At the r2SCAN + spin-orbit coupling level, p-type conduction in Cu2Ga2SeS3 (C2, monoclinic) (remark: The undoped crystal's own electrons and holes change the coefficient by 10 μV/K or more up to 10¹⁸ per cm³ at 900 K, and the second set's often at heavier doping and lower temperature too. Those values hang on the gap, and on giving electrons and holes the same relaxation time. r2SCAN usually makes a gap too narrow. HSE06 gives these bands a gap of 1.93 eV) shows a Seebeck coefficient at 300 K (doping 1e+18 per cm³) of 497 μV/K, a Seebeck coefficient at 300 K (doping 1e+19 per cm³) of 306 μV/K, a Seebeck coefficient at 300 K (doping 1e+20 per cm³) of 155 μV/K and a Seebeck coefficient at 300 K (doping 1e+21 per cm³) of 75 μV/K.
According to r2SCAN+rVV10 and r2SCAN, Mo3Se4S2 (P3m1) has a strongest infrared line of 291 cm-1, a strongest infrared line's intensity of 120 km/mol, a total infrared intensity of 230 km/mol and a highest polar longitudinal frequency of 458 cm-1.
At the r2SCAN + spin-orbit coupling level, Ba3Bi2TeO9 (P-3c1, trigonal) shows a undoped Seebeck coefficient (a, 900 K) of -508 μV/K and a undoped Seebeck coefficient (c, 900 K) of -264 μV/K.
According to r2SCAN+rVV10, stannite-type Cu2CdSiTe4 has a compliances at 0 K (S11 + S12) of 15.5 1/TPa, a compliances at 0 K (S13) of -9.79 1/TPa and a compliances at 0 K (S33) of 26.1 1/TPa.
At the HSE06 + spin-orbit coupling level, p-type conduction in calcium cadmium germanide (CaCdGe) (P-62m, hexagonal) shows a Seebeck coefficient at 900 K (doping 1e+18 per cm³) of -71 μV/K, a Seebeck coefficient at 900 K (doping 1e+19 per cm³) of -66 μV/K, a Seebeck coefficient at 900 K (doping 1e+20 per cm³) of -11 μV/K and a Seebeck coefficient at 900 K (doping 1e+21 per cm³) of 59 μV/K.
At the r2SCAN level, magnesium mercury oxide (Mg3HgO4) (Cmmm, orthorhombic) shows a rms displacement at 298 K (O, a) of 0.082 Å, a rms displacement at 298 K (O, b) of 0.085 Å and a rms displacement at 298 K (O, c) of 0.081 Å.
At the r2SCAN and r2SCAN+rVV10 level, potassium platinum selenide (K2PtSe2) (Immm, orthorhombic) shows an electronic permittivity of 5.56, an ionic permittivity of 3.04, a refractive index of 2.36, a birefringence of 0.953, a reflectance below the gap of 0.164 and an electronic polarisability of 19.0 Å³ per formula unit.
At the r2SCAN+rVV10 level, monoclinic NbTe2 (C2/m, monoclinic) shows a rms displacement along one axis at 298 K (Nb) of 0.093 Å and a rms displacement along one axis at 298 K (Te) of 0.093 Å.